DFT results

the (101) Ni2Sb2Sr surface (space group I4/mmm) (Sb termination above Ni) was studied in DFT-r2SCAN, where its perpendicular relaxation of the outermost antimony atoms away from the slab's central plane equals 0.20 Å.
the (10-1) Al2As4Ca3 surface (space group C2/c) (Al termination above CaAs) was studied in DFT-r2SCAN, where its direction-averaged surface stress (tensile positive) equals 0.3 N/m.
A missing Ge atom in K2NiF4-type dicalcium germanate (in the growth regime where the defect forms most readily) was studied in r²SCAN with HSE06 band edges, where its E_f(q = +2, EF = E_VBM) equals 3.11 eV, its E_f(q = +1, EF = E_VBM) equals 4.15 eV, its E_f(q = -1, EF = E_VBM) equals 6.49 eV, its E_f(q = -3, EF = E_VBM) equals 9.68 eV and its E_f(q = -4, EF = E_VBM) equals 12.14 eV.
the (10-10) BaCa2Se3 surface (space group P-3m1) (a half layer of BaSe termination above CaSe, from the bulk band edges) was studied in DFT-HSE06, where its electron affinity χ equals 2.0 eV.
Within r²SCAN with HSE06 band edges, the Ce self-interstitial in ceria (ceric oxide) (remark: further charges may be stable) is found to have a number of unpaired electrons (q = +4) of 0.00, a number of unpaired electrons (q = +3) of 1 and a number of unpaired electrons (q = +2) of 2.
As interstitial migration in diamond-cubic carbon (-1 charge state) was studied in CCSD(T) embedded in RPA+ (remark: The program warned of excitonic_instability at the lowest form or on the highest hop, so an electronic state may not be the lowest; At the highest saddle the closed shell isn't the lowest electronic state; If the spin changes on the way, to 2 unpaired electrons, the barrier in r2SCAN could be as low as 7.31 eV; If the spin changes on the way, to 2 unpaired electrons, the barrier in HSE06 could be as low as 7.57 eV; r2SCAN's value in the smaller cell, where this and the later corrections are taken, differs from the larger cell's by 0.47 eV; HSE06's own value at that k-point differs by 0.75 eV from that with the cell's usual sampling, so the defect's levels disperse or its state differs; The program warned of embedding_orbital_count_uncertain), where its migration energy Em for 3D transport equals 8.15 eV.
Co2TiSe3 (space group P21/m) was studied in r²SCAN+rVV10, where its exfoliation energy per unit area equals 20.9 meV/Å², its energy cost per atom of exfoliating a layer equals 65 meV atom⁻¹, its monolayer density of states at the Fermi level equals 0.31 per eV per atom, its monolayer work function equals 5.06 eV and its net moment μ_net of the free-standing layer equals 3.8 μB per formula unit.
Within DFT-HSE06, the (110) pyrite ferrous disulfide surface (S termination above Fe2S2, from the bulk band edges) is found to have an electron affinity χ of 4.2 eV.
A missing Hg atom in HgSe4Zn3 (space group Pmn2_1) (in the growth regime where the defect forms most readily) was studied in r²SCAN+rVV10 with HSE06 band edges (remark: further charges may be stable), where its E_f(q = +2, EF = E_VBM) equals 1.84 eV, its E_f(q = +1, EF = E_VBM) equals 2.81 eV, its E_f(q = 0, EF = E_VBM) equals 2.21 eV, its E_f(q = -1, EF = E_VBM) equals 2.33 eV and its E_f(q = -2, EF = E_VBM) equals 2.91 eV.
Within DFT-r2SCAN, the (10-11) surface of Nb2W3Mo2 (space group R-3m) (ending in Nb over Mo) is found to have a perpendicular relaxation of the outermost niobium atoms away from the slab's central plane of -0.21 Å.
Interstitial H in Ba2TiOF6 (space group Cc) was studied in DFT-HSE06 (remark: further charges may be stable), where its (+1/0) donor level above the valence band equals 4.46 eV and its (+1/0) donor level below the conduction band equals 1.41 eV.
Within r²SCAN+rVV10 with HSE06 band edges, the Se self-interstitial in rock salt lead monoselenide (in the growth regime where the defect forms most readily) is found to have an E_f(q = +2, EF = E_VBM) of 2.18 eV, an E_f(q = +1, EF = E_VBM) of 2.00 eV, an E_f(q = 0, EF = E_VBM) of 1.87 eV and an E_f(q = -2, EF = E_VBM) of 3.60 eV.
Within DFT-r2SCAN, the (111) surface of YPd2Sn (space group Fm-3m) (ending in half a plane of Sn over Pd) is found to have a direction-averaged surface stress (tensile positive) of 1.1 N/m.
Within r²SCAN with HSE06 band edges, Hf vacancy in HfTiO4 (space group I41/a) (in the growth that favours it most) is found to have a defect formation energy at mid-gap of 2.79 eV.
Within DD-RSH-CAM, antisite Sn on the As sublattice in chalcopyrite As2MgSn is found to have a (+1/0) donor level above the valence band of 0.35 eV, a (+1/0) donor level below the conduction band of 1.11 eV, a (0/−1) acceptor level above the valence band of 1.03 eV and a (0/−1) acceptor level below the conduction band of 0.44 eV.
the (100) AlInMnTe4 surface (space group I-4) (a half layer of Te termination above MnInAl) was studied in r²SCAN+rVV10, where its specific surface energy equals 0.6 J/m^2.
Substitutional Li on the Ca site in Ca4N4Si (space group P2_1/c) (reduced coordinates (0.35, 0.65, 0.23), position 4e) was studied in r²SCAN with HSE06 band edges, where its number of unpaired electrons (q = 0) equals 1 and its number of unpaired electrons (q = -1) equals 0.00.
Within DFT-r2SCAN, the (10-11) surface of Co3Ga4 (space group R-3m) (ending in Ga over Co, Ga, Co, Ga and Co) is found to have a sphere-integrated magnetisation of the outermost cobalt atoms of 1.56 μ_B.
Within DFT-HSE06, antisite W on the La sublattice in La6O12W (space group R-3) is found to have a (0/−1) acceptor level above the valence band of 4.10 eV and a (0/−1) acceptor level below the conduction band of 0.47 eV.
Interstitial Ge in Mg2Ge3O8 (space group C2/m) was studied in DD-RSH-CAM, where its (+4/+2) transition level above the valence band equals 4.39 eV and its (+4/+2) transition level below the conduction band equals 2.82 eV.
the (100) Mo7Nb surface (space group P4/mmm) (4 Mo termination above NbMo3 and, on the other side, NbMo3 termination above 4 Mo) was studied in DFT-r2SCAN, where its γ_avg equals 2.98 J/m^2 and its azimuthally averaged mean surface stress (tensile > 0) equals 3.0 N/m.
Within DFT-r2SCAN, the (110) PdSbTi6 surface (space group Pm-3) (a half layer of PdSb termination above 2 Ti) is found to have a WF of 3.9 eV.
the (001) N5Ti8 surface (space group P-4m2) (Ti2N termination above Ti and N) was studied in DFT-r2SCAN, where its WF equals 3.5 eV.
the (101) AlCu2InS4 surface (space group I-4) (S termination above Al, from the bulk band edges) was studied in DFT-r2SCAN, where its ionization potential (IP) equals 5.5 eV.
The (110) surface of LaMnSbO (space group P4/nmm) (ending in half a plane of MnO over LaSb, from the bulk band edges) was studied in DFT-HSE06, where its electron affinity χ equals 2.8 eV.
Within DD-RSH-CAM, a missing O atom in As2H4NO7Sc (space group P2_1/c) (reduced coordinates (0.01, 0.52, 0.27), position 4e) (remark: further charges may be stable; The perfect crystal gains by a distortion that a defect or a carrier set off in another calculation, so it is probably unstable at 0 K, and these numbers are for the undistorted form) is found to have a (+2/0) transition level above the valence band of 4.07 eV and a (+2/0) transition level below the conduction band of 4.45 eV.
A single silver impurity atom in γ-titanium monoaluminide (space group P4/mmm) was studied in DFT-r2SCAN (remark: it replaces Al), where its heat of solution ΔH_sol at the solubility limit equals 0.15 eV and its volume change equals 3.4 Å³ per solute atom.
Substitutional Zr on the In site paired with a missing In atom in bixbyite diindium trioxide (space group Ia-3) was studied in DFT-r2SCAN (remark: the host may rearrange around Zr_In–v_In(+1)), where its (+1/−2) transition level above the valence band equals 0.97 eV.
Within r²SCAN with HSE06 band edges, substitutional O on the N site in antiperovskite BiMg3N is found to have a (+1/0) donor level above the valence band of 1.26 eV and a (+1/0) donor level below the conduction band of 0.00 eV.
Within DFT-HSE06, the (010) Sm(NH2SO3)3·2H2O surface (space group P-1) (3 H termination above NH2O, from the bulk band edges) (remark: 4f levels left out) is found to have an electron affinity χ of 0.6 eV.
Within r²SCAN+rVV10 with HSE06 band edges, substitutional P on the S site in SrS3 (strontium trisulfide) (space group Aea2) (site at 0 0 0.46, multiplicity 4, Wyckoff letter a) is found to have a ZPL (e⁻ capture at q = 0) of 1.03 eV, a lattice reorganization energy λ (e⁻ capture, initial q = 0) of 0.46 eV, a ⟨ħω⟩ (e⁻ capture, initial q = 0) of 28 meV, a Huang–Rhys factor (lower bound) for electron capture in the 0 charge state of 16.3, a classical nonradiative multiphonon (NMP) barrier for electron capture in charge state 0 of 0.18 eV and an emission peak energy for radiative electron capture in charge state 0 of 0.58 eV.
Within DFT-r2SCAN, the (0001) Al3IrY10 surface (space group P6_3/mmc) (3 Y termination above Y3IrAl3) is found to have a WF of 2.8 eV.